DFT results

formula	symmetry	system	functional	result
Li2KCs3P2	Pm, no. 6	-	PBEsol	lowest Γ-point phonon frequency excluding acoustic modes (imaginary reported as negative) 39.73 cm^-1
Ba4PtP	P2/m	-0.5% biaxial strain in the (010) plane	HSE06	lowest Γ-point phonon frequency excluding acoustic modes (imaginary reported as negative) 47.00 cm^-1
Pb5SrTe6	C2/m, no. 12	-	PET-OMat-S (machine-learned potential)	lowest Γ-point phonon frequency excluding acoustic modes (imaginary reported as negative) 19.47 cm^-1
CdZnGe2Bi4	I-4	-	optB88-vdW	lowest Γ-point phonon frequency excluding acoustic modes (imaginary reported as negative) 25.15 cm^-1
PdV3Ti2	R-3m, no. 166	-	HSE06	lowest Γ-point phonon frequency excluding acoustic modes (imaginary reported as negative) 155.2 cm^-1
Ru3Ti5	P4/mmm, no. 123	-	MACE-MPA-0 (machine-learned potential)	lowest Γ-point phonon frequency excluding acoustic modes (imaginary reported as negative) 75.91 cm^-1
Co2AgAl	P3m1	+2% uniaxial strain along [1-100]	EAM (force field)	lowest Γ-point phonon frequency excluding acoustic modes (imaginary reported as negative) 70.71 cm^-1
TlCdPSe	R3m, no. 160	-	PBEsol	lowest Γ-point phonon frequency excluding acoustic modes (imaginary reported as negative) 33.79 cm^-1
SnScTe	P4/nmm, no. 129	-	LDA	lowest Γ-point phonon frequency excluding acoustic modes (imaginary reported as negative) 38.64 cm^-1
La4PAsSb2	P2/m, no. 10	-	HSE06	lowest Γ-point phonon frequency excluding acoustic modes (imaginary reported as negative) 70.64 cm^-1
VMnIrNi	Pmmm	+1% uniaxial strain along [100]	MACE-MPA-0 (machine-learned potential)	lowest Γ-point phonon frequency excluding acoustic modes (imaginary reported as negative) 145.5 cm^-1
Al4P2AsSb	Amm2	-1.5% biaxial strain in the (001) plane	r2SCAN	lowest Γ-point phonon frequency excluding acoustic modes (imaginary reported as negative) 60.56 cm^-1; average κL at 300 K 40.92 W/mK; average lattice thermal conductivity of the isotopically pure crystal at 300 K 41.66 W/mK
Sn2Cu2Ni3Co	Fmmm, no. 69	at 6 GPa	SevenNet-0 (machine-learned potential)	lowest Γ-point phonon frequency excluding acoustic modes (imaginary reported as negative) 46.54 cm^-1
TiTaSi	I4/mmm, no. 139	-	HSE06	lowest Γ-point phonon frequency excluding acoustic modes (imaginary reported as negative) 102.9 cm^-1
A15 AuV3	-	biaxial ε∥ = -2.4%, (001) plane	HSE06	lowest Γ-point phonon frequency excluding acoustic modes (imaginary reported as negative) 76.25 cm^-1
Pd2LaSrAs2	P-3m1, no. 164	-	PBEsol	lowest Γ-point phonon frequency excluding acoustic modes (imaginary reported as negative) 72.87 cm^-1; phonon-limited in-plane resistivity ρab at 300 K 15.08 micro-ohm cm; phonon resistivity ρph parallel to c at T = 300 K 741.4 micro-ohm cm; electron-phonon coupling strength λ 0.247; electronic MFP λe (T = 300 K) 13.06 nm
NbAlBa2O6	Fm-3m, no. 225	-	SevenNet-0 (machine-learned potential)	lowest Γ-point phonon frequency excluding acoustic modes (imaginary reported as negative) 124.9 cm^-1
Al2B3As3Sb2	Imm2	at 8 GPa	MACE-MPA-0 (machine-learned potential)	lowest Γ-point phonon frequency excluding acoustic modes (imaginary reported as negative) 37.66 cm^-1
CaAl2B2O7	R32	-	r2SCAN	lowest Γ-point phonon frequency excluding acoustic modes (imaginary reported as negative) 32.01 cm^-1; direction-averaged optical dielectric constant 2.397; isotropically averaged refractive index n(λ → ∞) 1.548; signed birefringence (nε − nω) -0.069
InAuMg	F-43m, no. 216	-	LDA	lowest Γ-point phonon frequency excluding acoustic modes (imaginary reported as negative) 135.5 cm^-1
Cu2CdSiS4	Pc	-	HSE06	lowest Γ-point phonon frequency excluding acoustic modes (imaginary reported as negative) 55.55 cm^-1
NbPt2	Immm	-0.8% biaxial strain in the (001) plane	PET-MAD-S 1.6 (machine-learned potential)	lowest Γ-point phonon frequency excluding acoustic modes (imaginary reported as negative) 101.8 cm^-1
Zn3Mg2Se5	R3m, no. 160	-	PET-MAD-S 1.6 (machine-learned potential)	lowest Γ-point phonon frequency excluding acoustic modes (imaginary reported as negative) 35.60 cm^-1; average κL at 300 K 13.50 W/mK; in-plane (⊥ c) lattice thermal conductivity at 300 K 15.24 W/mK; c-axis κ_lat at 300 K 10.02 W/mK; average lattice thermal conductivity of the isotopically pure crystal at 300 K 14.39 W/mK
Ga2In3Sb5	I-4m2, no. 119	-	PBEsol	lowest Γ-point phonon frequency excluding acoustic modes (imaginary reported as negative) 33.56 cm^-1; average κL at 300 K 8.938 W/mK; in-plane (⊥ c) lattice thermal conductivity at 300 K 9.955 W/mK; average lattice thermal conductivity of the isotopically pure crystal at 300 K 9.001 W/mK
Nb5In	P4/mmm	+3.6% biaxial strain in the (001) plane, other dimensions held	r2SCAN	lowest Γ-point phonon frequency excluding acoustic modes (imaginary reported as negative) 82.25 cm^-1
WRuRhPt	Pmmm	-	PET-OMat-S (machine-learned potential)	lowest Γ-point phonon frequency excluding acoustic modes (imaginary reported as negative) 54.43 cm^-1
SiTe2	Ibam, no. 72	biaxial ε∥ = +0.75%, (001) plane	vdW-DF3-opt1	lowest Γ-point phonon frequency excluding acoustic modes (imaginary reported as negative) 46.04 cm^-1
Al6RhSr	P4/mmm, no. 123	-	PET-MAD-S 1.6 (machine-learned potential)	lowest Γ-point phonon frequency excluding acoustic modes (imaginary reported as negative) 108.5 cm^-1
InLuY2Mg2	P-3m1, no. 164	biaxial ε∥ = -0.75%, (0001) plane	PBEsol	lowest Γ-point phonon frequency excluding acoustic modes (imaginary reported as negative) 76.76 cm^-1
SnZrSe3Te	P3m1, no. 156	-	r²SCAN+rVV10	lowest Γ-point phonon frequency excluding acoustic modes (imaginary reported as negative) 20.30 cm^-1
In2LaRbCl6	R3, no. 146	biaxial ε∥ = -0.8%, (10-10) plane	r2SCAN	lowest Γ-point phonon frequency excluding acoustic modes (imaginary reported as negative) 34.10 cm^-1; direction-averaged optical dielectric constant 3.096; isotropically averaged refractive index n(λ → ∞) 1.760
Ti3Pd5	P4/mmm	-0.8% biaxial strain in the (110) plane	r2SCAN	lowest Γ-point phonon frequency excluding acoustic modes (imaginary reported as negative) 62.16 cm^-1